crystal  space group  case  theory  remark  result
SrHN  Pnma  (010) surface, 9.7 Å film  DFT-r2SCAN  -  extent of the slab's atomic coordinates along the surface normal 8.991 Å; minimum distance between any two atoms 1.027 Å
monoclinic KRbSe5  #8  (010) slab, 16.8 Å thin film  DFT-r2SCAN  -  surface energy per unit area 0.3 J m-2
orthorhombic CuPtLa2Ge4  #38  (010) slab, 6.5 Å thin film  DFT-r2SCAN  -  density of electronic states g(E) within roughly 0.2 eV on either side of the Fermi level 0.589 states/eV per atom
triclinic Ba4Zn4P2BiSbO2  #1  -  DFT-HSE06  doubtful: it includes the strain energy of another functional's geometry  enthalpy of mixing ΔH_mix from the Cm end members Ba2Zn2PSbO and Ba2Zn2PBiO 0.393 meV per atom
Lu2Ge2O7  C2/m  N substituting for O (site 3 of 3), 1 in 21  DFT-HSE06  -  unit cell dimension a 6.885 Å; b lattice parameter 9.061 Å; unit cell dimension c 4.958 Å; avg. dopant–NN distance 1.811 Å; relative change in mean atomic volume 0.545 %
monoclinic ordered Hf0.5Zr0.5Cl2Br2  #3  -  HSE06+D3(BJ)  -  calculated band gap Eg 4.2 eV
tetragonal YCa8  #139  neutral Y-on-Ca antisite defect (next to 10 Ca and 2 Y), Ca-rich limit, 27-atom supercell  DFT-r2SCAN  -  defect formation enthalpy ΔHf -0.1 eV
RuAl2  I4/mmm  Ag substituting for Al, 1 in 18  DFT-HSE06  -  calculated ε(lowest unoccupied) − ε(highest occupied) 0.000 eV
cubic AlOsMoLi  #216  neutral Al-on-Li antisite defect, supercell of 32 atoms  v2-sregTM  -  density of electronic states g(E) within roughly 0.4 eV on either side of the Fermi level 0.307 states/eV per atom
hexagonal InAuSc  #187  (11-20) slab, 11.6 Å thin film  DFT (LDA)  -  work function φ 4.2 eV
FeSeO4  Pmn21  -  r²SCAN+rVV10  not the ground state  calculated widest DOS gap near the Fermi level EF 1.191 eV; calculated ε(lowest unoccupied) − ε(highest occupied) 0.529 eV
monoclinic CuPt4  #12  Cd on the Cu site, substitution level 1/6  DFT-r2SCAN  doubtful: the average over energy may be far from the value at the Fermi level itself, and can even change the other way  density of electronic states g(E) within roughly 0.4 eV on either side of the Fermi level 1.029 states/eV per atom
ScZrGe  P4/nmm  (001) surface, 22.5 Å film  DFT-PBEsol  -  work function φ 3.1 eV
monoclinic CuBa2P2O8  #12  (001) slab, 19.8 Å thin film  PBEsol+DMFT  not the ground state  maximum dynamically screened moment of a d shell in the paramagnetic state 0.859 μ_B; largest instantaneous d-shell magnetic moment 0.938 μ_B
Ti2CrN3  C2/m  -  DFT-r2SCAN  -  unit cell dimension a 12.89 Å; b lattice parameter 2.994 Å; unit cell dimension c 5.908 Å; β (conventional cell) 102.6 deg
monoclinic ordered Hf0.5Zr0.5STe  #8  2D slab, 1L nanosheet  HISS  -  calculated lowest direct band-gap energy E_dir 1.004 eV
Ti3Nb2C4  C2/m  (001) surface, 6.5 Å film  HISS  doubtful: it includes the strain energy of another functional's geometry  surface energy per unit area 2.8 J m-2
ZnAgPdBa  -  (11-20)-oriented film, thickness t ≈ 9 Å  DFT-PBEsol  -  density of electronic states g(E) within roughly 0.2 eV on either side of the Fermi level 0.385 states/eV per atom
tetragonal La2AsSe  #141  -  PET-OMAD-S (machine-learned potential)  -  average volume per atom 28 Å³ per atom
triclinic ReSTe  #2  2D slab, 1L nanosheet  TASK  -  calculated band gap Eg 1.2 eV
tetragonal Sn2InPdBa  #107  (100) slab, 9.7 Å thin film  MACE-MPA-0 (machine-learned potential)  -  surface energy per unit area 0.5 J m-2
monoclinic Al4CdSb2As2Se  #6  -  PBEsol+D3  doubtful: it includes the strain energy of another functional's geometry  enthalpy of formation -0.3 eV per atom
half-Heusler CoNbGe  -  (110) slab, 6.0 Å thin film  DFT-r2SCAN  -  mean nearest-neighbour (NN) spacing 2.375 Å; extent of the slab's atomic coordinates along the surface normal 4.042 Å; minimum distance between any two atoms 2.345 Å
cubic NbTiBa2O6  #225  Pt on the Ti site, substitution level 1/4  DFT-r2SCAN  doubtful: a missing or small moment may come from starting with too little spin, or none  substitutional energy 8.1 eV